Simulation summary

SrMgIr2Si (P4/nmm) was studied in DFT (r2SCAN), where its CIELAB lightness L* equals 78, its CIE a* equals -2, its CIELAB yellow-blue coordinate b* equals 4 and its metric chroma C*ab equals 5.

Within r²SCAN+rVV10, ZrTi3Se8 (R-3m) is found to have a CIELAB lightness L* of 65, a CIE a* of 13, a CIELAB yellow-blue coordinate b* of 13 and a metric chroma C*ab of 18.

Within DFT (r2SCAN), Sc4PdGe3 (Pmm2) is found to have a CIELAB lightness L* of 74, a CIE a* of 2, a CIELAB yellow-blue coordinate b* of 5 and a metric chroma C*ab of 5.

La2Au4Zn3In (P-4m2) was studied in DFT (r2SCAN), where its CIELAB lightness L* equals 82, its CIE a* equals 4, its CIELAB yellow-blue coordinate b* equals 8 and its metric chroma C*ab equals 9.

Ti6Sn2As (P-62m) was studied in DFT (r2SCAN), where its CIELAB lightness L* equals 74, its CIE a* equals 4, its CIELAB yellow-blue coordinate b* equals -4 and its metric chroma C*ab equals 5.

Y2Ir3CuGa4 (P-4m2) was studied in DFT (r2SCAN), where its CIELAB lightness L* equals 77, its CIE a* equals 6, its CIELAB yellow-blue coordinate b* equals -1 and its metric chroma C*ab equals 6.

Within DFT (r2SCAN), Rh2MnSi (P4/mmm) is found to have a CIELAB lightness L* of 79, a CIE a* of 1, a CIELAB yellow-blue coordinate b* of 4 and a metric chroma C*ab of 4.

Within DFT (r2SCAN), ordered ZnGa1.5Al3.5 (P2/m) is found to have a CIELAB lightness L* of 96, a CIE a* of 0.00, a CIELAB yellow-blue coordinate b* of 0.00 and a metric chroma C*ab of 0.00.